DFT results

Hf3 S6 Y1 (space group No. 12); r2SCAN+rVV10; formation energy: -1.94 eV/atom
Ba1 F4 Pd1 (space group No. 140); r2SCAN+rVV10; density: 5.20 g/cm³; energy above competing phases: -2 meV/atom; cohesive energy: 4.52 eV/atom; vs measured: density = 5.17 g/cm³ (KBrF4 type, pycnometry)
Li3MgGeP3 (space group Cc), (010) surface; r²SCAN; ionization energy: 4.09 eV
InGeSe (space group R-3m); HSE06+D3; calculated band gap: 0.78 eV